Q: What does SevenNet-l3i5 (machine-learned potential) give for MoWPt₄Co₂ in C2/m (superlattice with a 2 + 2 repeat)?
A: The incompressibility is 244 GPa.

Task: estimate the PET-OMat-S (machine-learned potential) result for TaNbCo in P4/mbm (superlattice with a 1 + 1 repeat).
Answer: incompressibility 204 GPa

Q: What does Stillinger-Weber (force field) give for cubic ZnSe?
A: The incompressibility is 63 GPa.
Measurements on it find a bulk modulus of 64 GPa.

Q: What does rVV10 give for NbSeS in R3m (superlattice with a 4 + 4 repeat)?
A: The incompressibility is 49 GPa.